| compound | space group | case | functional | remark | formation energy [eV] |
|---|---|---|---|---|---|
| trigonal Se | P3221 | neutral O in an interstitial position, 27-site supercell, all Δμ = 0 relative to the elemental phases | PBE+D3(BJ) | doubtful: it relaxed to a cell whose proportions differ from the given one's by over 8% | 0.22 |